With PET-OMat-S (machine-learned potential), we obtain for eta2-AlCu (C2/m) (+2.4% (001) biaxial strain) a total energy per atom referenced to zero strain of 9.563 meV/atom and a mean in-plane stress σ_∥ (positive = tensile) of 4.389 GPa.

With r2SCAN, we obtain for ordered Si0.5Ge0.125Sn0.375 (P2) (-3% (001) biaxial strain, out-of-plane dimension fixed) an average DOS within approximately ±0.2 eV of the Fermi level of 0.020 states/eV per atom, a total energy per atom referenced to zero strain of 24.21 meV/atom and a mean in-plane stress σ_∥ (positive = tensile) of -5.413 GPa.